First-principles data

- CsRbNbI6 (space group F-43m): vdW-DF3-opt1 (remark: doubtful: the cell and its end members may not have kept one structure) enthalpy of mixing ΔH_mix from the Fm-3m end members Cs2NbI6 and Rb2NbI6 0.508 meV per atom